1. NiBiSe [Pmn2<sub>1</sub>, orthorhombic]: SevenNet-0 (machine-learned potential) formation enthalpy -0.23 eV/atom
2. GaNbO<sub>4</sub> [F-43m, cubic]: HSE formation enthalpy -2.45 eV/atom
3. In4Al3N7 [R3m]: optB86b-vdW (remark: doubtful: it includes the strain energy of another functional's geometry) formation enthalpy -0.58 eV/atom
4. Zr<sub>2</sub>N [R-3m, rhombohedral]: PET-OMat-S (machine-learned potential) formation enthalpy -1.22 eV/atom
5. MgGe2S2Se [Immm]: PET-OMat-S (machine-learned potential) formation enthalpy -0.56 eV/atom
6. TiWMoIr [F-43m, cubic]: TPSS formation enthalpy -0.31 eV/atom
7. NaSc₂BiO₆ [R3]: HSE formation enthalpy -2.37 eV/atom
8. Mg6Rh2Pd [P-3m1]: MACE-MPA-0 (machine-learned potential) formation enthalpy -0.44 eV/atom